{"compound": "hexagonal La2BeSb2Te", "space_group": "P-6m2", "method": "PET-OMAD-S (machine-learned potential)", "V/N [Å³ per atom]": 37.4}
{"compound": "orthorhombic Sn2Cd2S2TeSe", "space_group": "Pmm2", "system": "on the lattice of Pb2Sn2S2TeSe", "method": "LAK", "remark": "doubtful", "DOS near EF (about ±0.4 eV) [states/eV per atom]": 0.192}